Computed values

| formula | space group | theory | remark | energy of mixing from Ba2LaNbO6 and Ca2LaNbO6 in the C2/m structure [meV/atom] |
|---|---|---|---|---|
| monoclinic ordered Ba<sub>0.5</sub>Ca<sub>1.5</sub>LaNbO<sub>6</sub> | #6 | SCAN+rVV10 | doubtful: it includes the strain energy of another functional's geometry | 19.10 |
| BaCaLaNbO6 | Cm | PBEsol | - | 11.46 |